[HSE06] In8LuAs9 in Cm, no. 8, close pair: shortest distance between the two Lu atoms = 4.329 Å
[PBEsol] LuSr5O12 in P1, no. 1, middle pair: shortest distance between the two Lu atoms = 3.660 Å